First-principles data

crystal & system & method & remark & free-surface segregation energy from a substitutional site in bulk Ir (negative if bound) (solute at its most stable site on either fracture surface) [eV] \\
\hline
Co at the Σ11 (113)[1-10] symmetric tilt grain boundary in fcc Ir & one solute atom per 0.86 nm² & r²SCAN & not checked against measurements; may not be fully relaxed & -0.36 \\